Simulation summary

When C₃₆H₃₆N₂O₃Zn (C2, no. 5) is calculated with DFT-HSE06, the theoretical band-gap energy is 2.67 eV.

When YbYSe3 (Cmcm) is calculated with r2SCAN+rVV10, the cell volume per atom is 25.1 A^3/atom.

We ran DFT-r2SCAN on PdGeSb (P2₁/c, no. 14) and found that its unscreened Drude ħω_p is 2.17 eV, its smallest principal value of unscreened ħω_p is 2.02 eV, its lowest plasmon energy ħω_pl is 16.34 eV, its percentage of solar radiation absorbed by an opaque slab is 41 %, its visible light transmission (VLT) through a 10 nm film is 13 % and its spectral width of the indefinite-permittivity range is 0.00 eV.

When TlIBr (I4/mmm, no. 139) is calculated with r2SCAN+rVV10, the energy offset between the first and second valence bands is 0.00 eV.

We ran DFT-r2SCAN on Pd₅TlAs (P4/mmm, no. 123) and found that its real part of the dielectric function at 633 nm is -7.3 and its imaginary part of the dielectric constant at a wavelength of 633 nm is 27.

When Y₃Ni₄B₄N₃ (I4/mmm, no. 139) is calculated with DFT-r2SCAN, the electron occupation of the 2p subshell per nitrogen atom is 4.1 and the N 2p-band center vs. E_F (occupied states) is -5.38 eV.

When HfTi₂C (R3̄m, no. 166) is calculated with DFT-r2SCAN, the cell volume per atom is 15.4 A^3/atom.

When Ca₂Rh₂Al₃ (C2/m, no. 12) is calculated with DFT-r2SCAN, the imaginary part of the dielectric constant due to interband transitions at 0.5 eV is 59, the imaginary part of the dielectric constant due to interband transitions at 0.75 eV is 39, the imaginary part of the dielectric constant due to interband transitions at 1 eV is 34, the imaginary part of the dielectric constant due to interband transitions at 1.25 eV is 24, the imaginary part of the dielectric constant due to interband transitions at 1.5 eV is 18 and the imaginary part of the dielectric constant due to interband transitions at 2 eV is 9.1.